Task: estimate the rev-vdW-DF2 result for AlI3 adsorbed on Al-terminated Al3Ta(110) precovered with 8.6 CH3 per nm² (1.4 nm² cell) (remark: the layer has a lower arrangement that the search missed).
Answer: Bader charge on the adsorbate (net) 0.03 e, Δφ on adsorption 0.94 eV and highest adsorbate normal-mode frequency (harmonic approximation) 364 1/cm

Task: estimate the r2SCAN with HSE06 band edges result for interstitial titanium in rutile germanium dioxide (No. 136) (optimal growth conditions for doping, Ti at -4.55 eV on a chemical-potential scale where the pure element is 0) (remark: a lower state may be missing; not checked against measurements).
Answer: charge-state +2 formation energy (E_F at the VB maximum) -0.03 eV

Task: estimate the ωB97M-V//ωB97X-D3(BJ) result for the gas-phase ion-pair formation e⁻ + CrO2(NEtMe)2 → CrO(NEtMe)2⁺ + O⁻ + e⁻ (remark: not checked against measurements; the double hybrid and the other functionals disagree; spin-contaminated).
Answer: thermochemical onset at 0 K 10.15 eV

Q: What does r2SCAN give for an O atom (bonded to 1 Ga and 2 Zn; 2.73 Å from the defect) at interstitial H (charge -1; as H on metal; nearest metals Ga at 1.6 Å, Zn at 2.0 Å, Ga at 3.1 Å, Zn at 3.1 Å and Zn at 3.2 Å) in amorphous Ga-Zn oxide (Ga:Zn = 5:1) (remark: not checked against measurements; a learned potential made the glass; usually not the lowest form at this charge; includes a lasting rearrangement of the glass; without the cell's charged background, about 0.2 eV higher per unit of positive charge; with the core hole its sign may differ)?
A: The initial-state O 1s core-level binding energy shift relative to the O average in the defect-free film is -0.35 eV and the initial-state oxygen 1s core-electron binding energy minus that of the same atom without the defect is 0.04 eV.

Q: What does r2SCAN give for a normal C-O bond close to the 4H-SiC(11̄00)/SiO₂ interface (0.4 Å into the amorphous SiO2 from interface 1, total charge 0, reaction: C-O + H2 → C-H + H-O) (remark: one path at one site in one model; may include a change elsewhere in the stack; not checked against measurements)?
A: The forward reaction barrier is 2.39 eV, the reverse energy barrier is 3.98 eV and the reaction energy, ΔE is -1.58 eV.

Q: What does r2SCAN-D4//ωB97X-D3(BJ) give for the gas-phase ligand exchange Ti(N(CH3)2)3Cp + SiH2Cl2 → Ti(N(CH3)2)2CpCl + SiH2ClN(CH3)2 (remark: not checked against measurements)?
A: The enthalpic barrier at 298 K from infinitely separated reactants along the singlet reaction path is 26.3 kJ/mol.

Q: What does HSE06 give for potassium replacing aluminum in Al₃InP₄ (No. 215) (alloy with an ordered atomic arrangement) (remark: this charge state isn't settled)?
A: The distance between K and its nearest neighbor P in the +1 charge state is 2.91 angstrom, the K off-site displacement, q = +1 is 0.65 angstrom, the distance between K and its nearest neighbor P in the 0 charge state is 2.86 angstrom, the K off-site displacement, q = 0 is 0.64 angstrom, the distance between K and its nearest neighbor P in the -1 charge state is 2.79 angstrom and the K off-site displacement, q = -1 is 0.53 angstrom.

Q: What does DD-r2SCAN give for B on C's site next to interstitial H in 4H-SiC (P63mc) (on the quasi-cubic site of C, net spin 1 μB at charge -1 and 0 μB at charge -2) (remark: one charge is never the lowest (negative U); the pair isn't bound at some charges; other motions may carry the capture; the carrier moves to other atoms on the way, and a lower barrier may exist; one vibration describes it poorly; from an extrapolated curve; such barriers missed their lab check, and real ones can be far lower)?
A: The Marcus hole-capture barrier, q = -2 is 0.19 eV.

Q: What does PBE0-D3(BJ)//ωB97X-D3(BJ) give for the gas-phase dissociative ionization e⁻ + RhCp(vtms) → Rh(vtms) + Cp⁺ + 2 e⁻ (vtms: vinyltrimethylsilane) (remark: not checked against measurements)?
A: The thermochemical onset at 0 K is 11.75 eV.

Task: estimate the r2SCAN result for Mg-doped wurtzite BeO with Mg on 8.33% of cation sites (cell relaxed to zero stress, single Be₄₄Mg₄O₄₈ SQS, all units switched together via the layered hexagonal phase) (remark: the same calculation in r2SCAN+rVV10 missed its lab check; real films switch at far lower fields).
Answer: intrinsic coercive field for forward switching, from the steepest slope of the energy path 48.1 MV/cm and theoretical intrinsic coercivity from the steepest slope of the polarization-reversal path, backward 47.7 MV/cm

Task: estimate the r2SCAN+rVV10 result for a free-standing (101) film of 6 cation layers cut from tetragonal (P42/nmc) ZrO2 (indexed on a 3.6 × 3.6 × 5.2 Å cell, bare, doped with 1 Mg for Zr and 1 O vacancy per 45 Å² cell, dopants in the second cation layer) (remark: not checked against measurements; the k-mesh can miss a band edge).
Answer: ionization energy of the surface near the dopants 6.18 eV, VBM depth below the far-side vacuum level 7.14 eV, E_EA at the dopant-side face 1.93 eV, depth of the conduction band minimum below the vacuum level of the far face 2.89 eV and calculated electronic band gap (counting any surface states) 4.3 eV

Q: What does r2SCAN on r2SCAN+rVV10 geometries give for a surface Zn atom (bonded to 3 O, and to I of the adsorbate; 1.2 Å below the adsorbate-free surface's top heavy atom; one of 2 alike) beside reacted SiH2I2 (split into SiH2 (on O) and 2 × I (on Zn)) on hydroxylated wurtzite ZnO(0001), with 5.6 bridging OH per nm² (coverage 0.92 per nm²) (remark: the slab has an unscreened polarization field; other products may be lower)?
A: The Bader atomic charge q(Zn) in the electronic ground state is 1.16 e, the Bader charge of Zn with the core hole (hole charge included) is 1.70 e and the initial-state Zn 2p3/2 CLS range over like atoms (max − min) is 0.17 eV.

Task: estimate the optB88-vdW//rev-vdW-DF2 result for the reaction CoCp(CO)2* → Co(cyclo[CCHCHCHCH])(CO)2* + H* on Co/Si-terminated CoSi(100) precovered with 14.1 Si per nm² (surface cell area 1.56 nm²) (remark: the same calculation in rev-vdW-DF2 missed its lab check on clean surfaces' barriers; the barrier may be too high, as the path starts above the reactants' lowest state; the surface itself rearranges; it binds differently on the clean surface).
Answer: difference in gas-referenced transition-state energy between the covered and clean surfaces (covered − clean) 2.04 eV

Task: estimate the harmonic transition-state theory on r2SCAN+rVV10//rev-vdW-DF2 result for the decomposition of Si₃H₈* to SiH₃SiH₂SiH₂* + H* over Ni/Si-terminated NiSi(111) in the presence of coadsorbed CH₂CHCH₂ (1.7 nm⁻²) (surface cell area 1.16 nm²) (remark: the same calculation in rev-vdW-DF2 missed its lab check on clean surfaces' barriers; the saddle has no imaginary mode on a rigid slab; any barrier to entering the layer is left out; the saddle is mainly another motion than the bond's breaking).
Answer: log10(s_r) at 300 °C, with s_r the reactive sticking coefficient without blocking by the layer -0.3

Task: estimate the ωB97M-V/SMD//B3LYP-D4 result for breaking of the Al–O bond in the Al₂O₃ model compound Al(OH)₂(H₂O)-OAl(OH)₂(H₂O) by ethanoic acid under aqueous conditions (explicit solvation by 3 further H2O, 1 mol dm⁻³ etchant, mechanism in which the metal first coordinates the new ligand) (remark: this method missed its lab check; includes the metal's uptake of water; the metal may hold too few waters; forms with a further bridge, which can be much lower, were left out).
Answer: G(reactant complex) − G(separated reactants) at 25 °C -25.4 kJ/mol, G(TS1) − G(separated reactants) for Al–O formation at 25 °C -6.2 kJ/mol, ΔG of the intermediate vs. separated reactants (bond intact, new ligand other than H2O on the metal, 25 °C) -45.6 kJ/mol, ΔG_TS2 relative to the free reactants (Al-O breaking, T = 25 °C) 9.4 kJ/mol and ΔG_PC relative to isolated reactants (T = 25 °C) -26.4 kJ/mol

Q: What does RPBE//rev-vdW-DF2 give for OH* on (CH₃)₃CN-precovered Mo(110), 2.9 (CH₃)₃CN nm⁻² (surface cell area 1.75 nm²) (remark: the same calculation in rev-vdW-DF2 missed its lab check on clean surfaces; the clean surface's cell may differ in width)?
A: The ΔΔE_ads vs. clean surface (positive = weaker binding) is 0.23 eV.

Q: What does optB88-vdW//rev-vdW-DF2 give for RuOF₄* on CH₃-precovered Ru(0001), 5.9 CH₃ nm⁻² (surface cell area 1.02 nm²) (remark: the same calculation in rev-vdW-DF2 missed its lab check on clean surfaces)?
A: The E_ads (negative if bound) is -4.66 eV and the ΔΔE_ads vs. clean surface (positive = weaker binding) is 0.03 eV.

Q: What does r2SCAN+rVV10 give for the reaction Hf(CH3CN)2* + 4 F* → Hf vacancy + HfF4(CH3CN)2(g) at a top Hf atom (originally bonded to 6 F; already out on the surface, 6.3 Å from its lattice site) on fluorinated monoclinic HfO2(-111), with 18.3 F per nm² (in a rebuilt form of the surface, 1.31 nm² cell) (remark: not checked against measurements; the surface has many rebuilt forms, and lower ones may exist; the surface is metastable, as it has a lower form)?
A: The energy required for desorption of the etch product is 4.18 eV.

Q: What does r2SCAN on r2SCAN+rVV10 geometries give for HfS₂ (P-3m1) with 2.08% Cl substitution for S (6.2×10²⁰ cm⁻³) (layered crystal in bulk form, neutral dopant superlattice, r2SCAN+rVV10 cell parameters of the undoped host, SOC excluded) (remark: not checked against measurements)?
A: The shift of the lowest split CBM level upon doping is -0.060 eV, the spectral weight of the lowest level of the split conduction band edge is 28 %, the doping-induced shift of the second-lowest level of the split conduction band edge is -0.012 eV, the spectral weight of the second-lowest level of the split conduction band edge is 62 %, the energy change from undoped to doped crystal for the third-lowest sublevel of the conduction band minimum is 0.141 eV and the share of spectral weight in the third-lowest sublevel of the split CBM is 9 %.

Task: estimate the RPBE//rev-vdW-DF2 result for the surface step NH₃* + F* → NH₂* + HF* on the Mo/Si-terminated (110) surface of tetragonal MoSi₂.
Answer: barrier height from the separately adsorbed reactants 1.34 eV

Task: estimate the rev-vdW-DF2//r2SCAN+rVV10 result for the reaction O-H* + O-Sn(NMe2)3* → (O)2Sn(NMe2)2* + HNMe2 (later ligand exchange; following O-H* + Sn(NMe2)4 → O-Sn(NMe2)3* + HNMe2; the grafted Sn is bonded to one O of the surface) on low-cristobalite SiO₂(101) carrying 4.9 single (Q³) SiOH groups per 100 Å² (1.63 nm² supercell) (remark: not checked against measurements).
Answer: ΔE_rxn (to separated products) 0.08 eV, ΔE_rxn to the separated products at the best site found -0.05 eV, surface reaction energy before desorption of the gaseous product -0.16 eV and E_des of the gas-phase product 0.23 eV

Task: estimate the r2SCAN on HSE06 geometries result for gallium replacing aluminum next to an oxygen vacancy in theta-alumina (charge +1, spin 1/2, on the Al site with 4 O at a mean 1.77 Å and the O site with 3 Al at a mean 1.83 Å, about Cs symmetry, nucleus: O with 3 Al at 1.75 to 1.89 Å, 3.12 Å from the atom with the most spin, mean of 2 alike) (remark: this charge is never the stable one; in a test radical the isotropic part was over 25% off the all-electron value).
Answer: isotropic part of the ¹⁷O hyperfine tensor -10.6 MHz and anisotropic ¹⁷O hyperfine coupling constant b (A∥ = a + 2b) -3.10 MHz

Q: What does rev-vdW-DF2 give for the reaction SiH3SiHSiH3* → SiH3SiH* + SiH3* on Si-terminated TiSi(210) (axes b < c < a) (remark: not checked against measurements; an adsorbate has partly split)?
A: The reaction energy E_rxn, non-interacting separate adsorbates is 0.22 eV.

Task: estimate the DD-r2SCAN result for phosphorus replacing silicon next to silicon on the hafnium site in HfSiO₄ (hafnium silicate) (No. 141) (energetically preferred configuration in each charge state) (remark: not checked against measurements).
Answer: relaxation volume ΔV_rel of the -1 charge state, Fermi energy at the valence band edge 7.3 Å3, relaxation volume (charge state -1, electron reservoir at the CBM) 3.4 Å3, dE_f/dε_∥ ((001) biaxial strain, tension positive, charge state -1, E_F = E_VBM) -173 meV/%, lowest slope of formation energy vs. tensile strain among defect orientations, uniaxial stress along [100], charge -1, Fermi level at the valence band maximum -86 meV/% and max ∂E_form/∂ε for [100] uniaxial stress, tension positive, maximum taken over orientations, charge state q = -1, ε_F = VBM -77 meV/%

Task: estimate the r2SCAN on HSE06 geometries result for hafnium replacing indium next to zinc replacing indium in bixbyite indium oxide (charge +1, spin 1/2, on the In site with 6 O at a mean 2.19 Å and the In site with 6 O at a mean 2.19 Å, about C1 symmetry, nucleus: O with 1 Zn at 2.08 Å and 3 In at 2.24 to 2.43 Å, with the most spin) (remark: a lower, rearranged state exists; in a test radical the isotropic part was over 25% off the all-electron value).
Answer: isotropic part of the ¹⁷O hyperfine tensor -64.0 MHz and anisotropic ¹⁷O hyperfine coupling constant b (A∥ = a + 2b) -64.6 MHz

Q: What does transition-state theory with Eckart tunneling on PW6B95-D3(BJ)//ωB97X-D3(BJ) give for the gas-phase formation of SiF₃N(CH₃)₂ and HF from SiF₄ and HN(CH₃)₂ by protonolysis (remark: the same calculation in ωB97M-V missed its lab check on rates)?
A: The log₁₀ of the rate coefficient in cm³ molecule⁻¹ s⁻¹ at 100 °C in the high-pressure limit is -26.8, the log₁₀ of the rate coefficient in cm³ molecule⁻¹ s⁻¹ at 200 °C in the high-pressure limit is -24.1, the log₁₀ of the rate coefficient in cm³ molecule⁻¹ s⁻¹ at 300 °C in the high-pressure limit is -22.3 and the log₁₀ of the rate coefficient in cm³ molecule⁻¹ s⁻¹ at 400 °C in the high-pressure limit is -21.0.

Q: What does r2SCAN+rVV10 with HSE06 band edges give for Bi on Mg's site in MgZnSe2 (P-4m2) (an ordered alloy, with the pure elements as reservoirs) (remark: not checked against measurements)?
A: The formation energy with the Fermi level at midgap is 3.22 eV and the preferred defect charge q with the electron chemical potential at mid-gap is 1 e.

Q: What does PBEsol ΔSCF on r2SCAN geometries give for an N atom (bonded to 5 Ti at 2.07 to 2.14 Å; in the electrode's outer plane) in a stack of Ta₂O₅ (amorphous) contacted on both sides by TiN(001) (remark: atoms' shifts narrowly missed their lab check; one small model of the interface)?
A: The Fermi-level-referenced N 1s binding energy (calibrated with one measured line) is 396.84 eV, the ΔBE (N 1s, vs. electrode-interior mean) is -0.55 eV, the initial-state (IS) term of the N 1s core-level shift (CLS) with the mean line inside the electrode set to zero is -0.45 eV and the final-state contribution to the N 1s core-level shift relative to the mean line inside the electrode is -0.10 eV.

Q: What does RPBE on r2SCAN geometries give for a recoiling Al atom in AlN (P63mc) (wurtzite structure, bonded to 4 N, 192-atom cell at 0 K, kicked along [-0.73 1 -0.27 -0.28], 43° from pointing at a bonded neighbour, on a line that passes 1.0 Å from the N atom 3.5 Å ahead, one trajectory after a recoil of 88.7 eV) (remark: not checked against measurements)?
A: The highest potential energy of any trajectory frame, referenced to the ideal crystal is 61.96 eV.

Task: estimate the ωB97M-V//ωB97X-D3(BJ) result for the gas-phase oxygen transfer Ir(acac)(cod) + N2O → IrO(acac)(cod) + N2 (acac: acetylacetonate, cod: 1,5-cyclooctadiene).
Answer: Eckart tunneling enhancement factor at 100 °C for the highest TS of the reaction on the triplet surface 1.2, Eckart tunneling enhancement factor at 200 °C for the highest TS of the reaction on the triplet surface 1.1, Eckart tunneling enhancement factor at 300 °C for the highest TS of the reaction on the triplet surface 1.1 and Eckart tunneling enhancement factor at 400 °C for the highest TS of the reaction on the triplet surface 1

Task: estimate the HSE06 result for Zn on Al's site near the interface of amorphous Al2O3 on amorphous InGa3Zn2O8 (0.2 Å into the amorphous InGa3Zn2O8 from interface 1, at a site bonded to 5 O) (remark: one site in one model).
Answer: net spin polarization N↑ − N↓ in charge state +1 0.00 μB, d_min of the Zn atom (bond to O, q = +1) 1.885 angstrom and Q(Zn) from IAO analysis, charge state +1 1.55 e

Q: What does CCSD(T)//ωB97X-D3(BJ) give for the gas-phase formation of SiHI₂NHN(CH₃)₂ and H₂ from SiH₂I₂ and (CH₃)₂NNH₂ by protonolysis?
A: The ΔH of reaction at 298 K is -64.3 kJ/mol.